According to N12, LiAlSn2O6 (space group R3, rhombohedral) (remark: doubtful: it includes the strain energy of another functional's geometry) has a formation enthalpy of -2.08 eV per atom.
At the PET-MAD-S 1.6 (machine-learned potential) level, Li3ScAs2 (space group P-3m1, trigonal) shows a formation enthalpy of -1.06 eV per atom.
According to DFT-r2SCAN, Cd2Mg3S2Te3 (space group R3m, rhombohedral) has a formation enthalpy of -0.96 eV per atom.
According to DFT (LDA), Cs2PbClI5 (space group I4mm, tetragonal) has a formation enthalpy of -1.29 eV per atom.